Q: What does DFT (PBEsol) give for CoPt5Ni6 (Immm, No. 71)?
A: The D(E) averaged from about 0.4 eV below to about 0.4 eV above E_F is 1.415 states/eV per atom, the spin polarization around the Fermi energy is -41.34 %, the modulus of rigidity (Hill average) is 103.3 GPa, the Young's modulus (Voigt–Reuss–Hill average) is 272.2 GPa, the maximum spin magnetic moment on a single atom is 1.923 μB and the Poisson's ratio (Voigt–Reuss–Hill average) is 0.317.

Task: estimate the PET-OMat-S (machine-learned potential) result for Al5P4Sb (Cm, No. 8).
Answer: average volume per atom 22.4 Å³/atom

Task: estimate the HSE06 hybrid DFT result for the (110) surface of Mg3Y2Sc (P4/mmm) (7.8 Å film) (remark: doubtful: it includes the strain energy of another functional's geometry).
Answer: surface energy per unit area 1.05 J/m^2

Task: estimate the r2SCAN meta-GGA result for Be2SnGeP4 (I-4).
Answer: harmonic average of the effective mass of holes over crystal directions 0.253 m0